DFT results

## NiAl (CsCl prototype), Σ3 (111)[1-10] symmetric tilt grain boundary, Ni on Al site, substituting on the most open Al site, one antisite atom per 0.57 nm²
r²SCAN results
remark: not checked against measurements
segregation energy from a substitutional site in bulk NiAl (negative if bound): 0.15 eV